Simulation summary

TASK run on N_O near the interface of the SiO2-capped polar faces of GaN, 1.2 Å into amorphous SiO2 from interface 2 (N face, (000-1), of GaN), site bonded to 2 Si (remark: one site in one model; a metastable level in HSE06; includes a wider rearrangement of the stack; not converged with the cell's size; the same calculation in HSE06 missed its lab check) finished: defect transition level (+1/0) above E_V of GaN = 1.82 eV
TASK run on missing O atom near the interface of an Al2O3 film on GaN(0001), 1.1 Å inside the a-Al2O3 layer, measured from interface 2 with the N-face (000-1) of GaN (remark: one site in one model; one charge is only metastable; the defect moves or rebonds away from this site; a lower structure may be missing; the same calculation in HSE06 missed its lab check) finished: defect transition level (+2/+1) above E_V of GaN = 4.71 eV
HSE06 run on (V_N + 2H) defect near the interface of Al2SiO5 with the GaN(0001) substrate, 1.5 Å inside GaN from interface 1, Al2SiO5/GaN on the (0001) Ga face (remark: one site in one model; the passivant doesn't stay bonded at the defect; the defect moves or rebonds away from this site; includes a wider rearrangement of the stack; an unsure charge correction; this method missed its lab check) finished: defect transition level (+5/+3) above E_V of GaN = 1.52 eV
HISS run on near-interface Ga dangling bond (3 × N back bonds) with SH added, Si3N4 on polar GaN faces, 0.6 Å inside GaN from interface 1, Si3N4/GaN on the (0001) Ga face (remark: one site in one model; a lower structure may be missing; the passivant also bonds to other atoms; a nearby site is lower; a lower state of another sort isn't counted; its depth differs with its charge; the same calculation in HSE06 missed its lab check) finished: defect transition level (+2/0) above E_V of GaN = 1.27 eV
TASK run on interface-adjacent H interstitial in the HfO2/GaN(0001) heterostructure, depth 1.0 Å in amorphous HfO2 from interface 1 (Ga-polar (0001) GaN/a-HfO2), q = +1: bonded to 1 O, q = -1: bonded to 2 Hf (remark: one site in one model; one charge is only metastable; the H stays a proton, with its electrons on the stack's own atoms; the same calculation in HSE06 missed its lab check) finished: defect transition level (+1/0) above E_V of GaN = 3.57 eV
HSE06 run on gallium vacancy near the heterointerface of pseudomorphic Al0.25Ga0.75N grown on GaN(0001), 1.6 Å into Al0.25Ga0.75N from interface 1, Ga-face (0001) GaN against Al0.25Ga0.75N, site bonded to 4 N (remark: one site in one model; one charge is only metastable; the defect moves or rebonds away from this site; this method missed its lab check) finished: defect transition level (+4/+3) above E_V of GaN = -0.01 eV, E_C − E_t (+4/+3, GaN) = 3.22 eV, defect transition level (+4/+3) above E_V of Al0.25Ga0.75N = 0.19 eV, E_C − E_t (+4/+3, Al0.25Ga0.75N) = 3.52 eV
TASK run on gallium vacancy near the heterointerface of pseudomorphic Al0.5Ga0.5N grown on GaN(0001), Al0.5Ga0.5N side of interface 2, which is the N-polar (000-1) face of GaN, 3.5 Å in, 4 N nearest neighbours (remark: one site in one model; one charge is only metastable; the defect moves or rebonds away from this site; the same calculation in HSE06 missed its lab check) finished: defect transition level (+4/+3) above E_V of GaN = -0.72 eV, defect transition level (+3/0) above E_V of GaN = -0.23 eV